| Crystal | Space group | System | Functional | Result |
|---|---|---|---|---|
| La3Pd2Ge4 | C2/m | uniaxial strain ∥ [010]: +0.5% | DFT (r2SCAN) | longest La–neighbour distance in the first coordination sphere 3.369 Å; average transverse strain -0.183 % |
| BaSrLaTaO6 | Cm | +1.5% uniaxial strain along [001] | hybrid DFT (HSE06) | longest La–neighbour distance in the first coordination sphere 2.405 Å; average transverse strain -0.492 % |
| Mg2La3Sn | Cmmm | - | DFT (r2SCAN) | longest La–neighbour distance in the first coordination sphere 3.943 Å |
| La3Pd4Cu4 | Immm | - | DFT (r2SCAN) | longest La–neighbour distance in the first coordination sphere 3.188 Å |